Simulation summary

Compound  Symmetry  Case  Method  Remark  Effective mass of electrons [m_e]
ordered Cd0.5Zn0.5PS3  C2  -  PBE+D3(BJ)  -  0.29
ordered Sn0.75Si0.25O2  Cmmm  (100) plane strained biaxially by +3%, remaining dimensions unchanged  GLLB-SC  -  0.24
CaMgAsI  Pmm2  -  AM05  -  0.21
copper cadmium tin oxide Cu2CdSnO4  C2/m  -2% (001) biaxial strain  PBEsol  doubtful: the gap is so narrow that the bands may be inverted  0.49
ordered Hf0.25Ti0.75O2  C222  uniaxial strain ε = +1.5% along [100]  SCAN  -  0.72
In5BN6  R3  -  WC  doubtful: the gap is so narrow that the bands may be inverted  0.04
ordered W0.5Mo0.5O3  -  freestanding sheet, uniaxial ε = +1.5% along the shortest lattice translation  rev-vdW-DF2  -  0.45
WSeS  P-3m1  uniaxial strain ε = +1.2% along [1-100]  GFN1-xTB (tight binding)  -  0.55
ordered MoS0.75Se1.25  Pm  -  GFN1-xTB (tight binding)  doubtful: it relaxed to a cell whose proportions differ from the given one's by over 8%  0.89
barium manganese oxide Ba3Mn2O8  R-3m  uniaxial strain ε = +1.5% along [0001]  WC  -  1.63
Si3GeO8  Pmmm  -  r2SCAN+rVV10  -  0.45
GeSc2Sb2Te7  P3m1  -  rev-vdW-DF2  doubtful  1.98
potassium scandium hafnium oxide KScHf2O6  Pmm2  cell parameters taken from KScTi2O6  PBE+U  -  0.93
TiGeSiO6  P2  uniaxial strain ε = -3% along [010]  GLLB-SC  doubtful  4.47
CdSiO3  C2/m  -  PBE  -  0.28
lanthanum aluminum tantalum oxide LaAlTa2O8  C2  -  PBE  -  0.94
Na6S2HCl  C2  -  PBEsol  -  0.49
ordered InP0.75As0.25  Pmm2  -  vdW-DF-cx  -  0.03
magnesium tin zinc oxide MgSn3Zn2O6  P3m1  -  rVV10  -  0.65
Sc2SeTe2  -  freestanding sheet, uniaxially strained in-plane by +1.2%, normal to a shortest lattice vector  GLLB-SC  doubtful  0.49
Ga2SeS  -  sheet, +3% biaxial strain in its plane  r2SCAN  -  0.19
HfGeTi2O8  Pmm2  -  PBE+D3(BJ)  -  0.56
ordered Sn0.1Si0.9  I-4m2  -  GFN1-xTB (tight binding)  -  0.45
GeSb2Se2Te2  -  freestanding sheet, uniaxially strained in-plane by -2%, normal to a shortest lattice vector  rVV10  doubtful  0.13
marcasite-type RuP2  Pnnm  +3% uniaxial strain along [100], other dimensions held  PBEsol  -  0.62
calcium cadmium arsenide CaCd2As2  P-3m1  -  r2SCAN  -  0.08
ordered Hf0.25Zr0.75O2  Amm2  (010) plane strained biaxially by +1%, remaining dimensions unchanged  r2SCAN  -  0.89
In4Al2P5Sb  Pm  -4.5% uniaxial strain along [001], other dimensions held  PBE+D3(BJ)  -  0.13
magnesium zinc oxide MgZn2O3  Cmc2_1  +3% (001) biaxial strain  mBJ  -  0.38
barium strontium titanium oxide Ba2SrTi3O9  Amm2  -  PBE  -  0.82
zirconium tin sulfide ZrSnS4  P-3m1  -  LDA (VWN)  -  0.47
scandium indium gallium oxide ScIn2GaO6  R3  +1% (0001) biaxial strain  r2SCAN  -  0.28